[r²SCAN molecular dynamics] MgO (magnesia) (space group Fm-3m, cubic), O knock-on, 27.1 eV transferred to an atom coordinated to 6 Mg, single event, 184 atoms per cell, 0 K, initial momentum along [-0.73 -0.14 -1], 37° off the direction to a bonded atom, O lying 2.9 Å downrange at a lateral offset of 0.6 Å: potential energy increase ΔU with respect to the ideal lattice after 2.49 fs = 1.38 eV, potential energy increase ΔU with respect to the ideal lattice after 3.74 fs = 3.28 eV, potential energy increase ΔU with respect to the ideal lattice after 5.66 fs = 7.59 eV, potential energy increase ΔU with respect to the ideal lattice after 8.45 fs = 11.95 eV, potential energy increase ΔU with respect to the ideal lattice after 12.72 fs = 12.45 eV, potential energy increase ΔU with respect to the ideal lattice after 19.03 fs = 13.86 eV
[RPBE on r²SCAN geometries] GaAs (gallium(III) arsenide) (space group F-43m, cubic), As knock-on, E_PKA = 17.2 eV, one run, T = 0 K, 144 atoms, CN = 4 (Ga), initial velocity along [0.32 -0.48 1], 26° off the PKA→bonded neighbor vector, impact parameter b = 1.1 Å to Ga 2.2 Å ahead (remark: not checked against measurements): excess potential energy ΔE_pot over the pristine lattice at the trajectory's highest-energy snapshot = 12.69 eV